DFT results

crystal & symmetry & system & method & remark & result \\
\hline
otherwise bare GaN(10$\bar{1}$0) & - & reaction CH3* + H* → CH2* + H2(g) (elimination from an adsorbed fragment; the group's H leaves with the other site's H) at two bonded surface atoms (Ga-CH3 and N-H), 1.32 nm² slab cell & HSE06-D3(BJ)//r2SCAN+rVV10 & not checked against measurements; other bonds change too & reverse activation barrier measured from the adsorbed final state 2.09 eV \\
α-Al2O3 & R-3c & Mn on Al's site, charge -1, 5 unpaired electrons, no free-carrier scattering, 1e20 defects/cm³, averaged over directions & r2SCAN + T-matrix and Boltzmann transport & this method missed its lab check on dopants that give free carriers; the defect's scattering is probably a little low; leaves out scattering by the defect's spin or reorientation & lattice thermal conductivity at 300 K with defect scattering from force-constant changes only 35.4 W/(m·K) \\
dissociation of adsorbed Si$_2$H$_6$ into adsorbed SiH$_3$SiH$_2$ and H on Cl-precovered Mo(110) (5.3 Cl atoms per nm²) & - & simulation cell of 1.12 nm² in the surface plane & r2SCAN+rVV10//rev-vdW-DF2 & the same calculation in rev-vdW-DF2 missed its lab check on clean surfaces' barriers; the top lies below the separated reactants or products & transition-state energy referenced to the vapor-phase reactant -3.03 eV \\
Rh & - & $\mathrm{Sn_{Rh}}$ center & r2SCAN & the same calculation in PBEsol missed its lab check & isotropic elastic dipole (positive for lattice expansion) 9.6 eV \\